Calculated properties

SevenNet-0 (machine-learned potential) predicts that Cu2MnSiSe4 (I-42m) (+1.6% biaxial strain in the (001) plane) (remark: without LO-TO splitting) has an ω_max(Γ) of 356 cm^-1.